According to PBEsol, yttrium nickel germanide (Y2NiGe) [P2_1/m] has a Debye temperature (elastic) of 315.9 K.
At the PET-OMat-S (machine-learned potential) level, calcium iron oxide (CaFe3O4) [Pm-3m] shows a Debye temperature (elastic) of 402.1 K.